DFT results

Ba2 Cu2 La1 Nb1 O8 (Ima2), temperature: 300 / Boltzmann equation in r²SCAN+U (remark: without scattering by spins) / mean phonon thermal conductivity κ_ph at 300 K calculated using r2SCAN with a Hubbard U correction 3.67 W/(m K) / r2SCAN+U BTE phonon thermal conductivity κ_ph in the direction of poorest heat conduction at 300 K 2.24 W/(m K) / r2SCAN+U Boltzmann-transport phonon thermal conductivity anisotropy factor (highest/lowest direction) at T = 300 K 1.97
antipovite (Cu5O2(PO4)2), temperature: 300 / Boltzmann equation in r²SCAN+U (remark: without scattering by spins) / mean phonon thermal conductivity κ_ph at 300 K calculated using r2SCAN with a Hubbard U correction 1.63 W/(m K) / r2SCAN+U BTE phonon thermal conductivity κ_ph in the direction of poorest heat conduction at 300 K 1.06 W/(m K) / r2SCAN+U Boltzmann-transport phonon thermal conductivity anisotropy factor (highest/lowest direction) at T = 300 K 2.04